DFT results

At the transition-state theory on r2SCAN+rVV10 (no better than guessing on published processes) level, the initial uptake of (1-ethyl-1,4-cyclohexadiene)(ethylbenzene)ruthenium after the inhibitor butanal (100 Pa; a layer with a one-molecule gap in each cell wherever it stays) on bare TiN(100) versus amorphous SiO2 with 4.1 OH per nm² (precursor at 10 Pa) (remark: this method missed its lab check on sticking probabilities; first steps on ideal surfaces, not a film's selectivity; one patch of a glass that a learned potential made; the limits are for a further step that takes 1 s or no time; the reference surface relaxed to a lower form; the slab has a lower form; this approach missed its lab check on selectivity; uptake on SiO2 is rough; uptake on TiN(100) is rough) shows a lower-bound estimate of the decadic logarithm of the uptake-rate ratio of TiN(100) to SiO2 at 150 °C of -31.0, a lower-bound estimate of the decadic logarithm of the uptake-rate ratio of TiN(100) to SiO2 at 250 °C of -25.8, a lower-bound estimate of the decadic logarithm of the uptake-rate ratio of TiN(100) to SiO2 at 350 °C of -21.8, an upper bound of the log10 uptake-rate ratio of TiN(100) to SiO2 at 150 °C of -26.6, an upper bound of the log10 uptake-rate ratio of TiN(100) to SiO2 at 250 °C of -18.6 and an upper bound of the log10 uptake-rate ratio of TiN(100) to SiO2 at 350 °C of -14.2.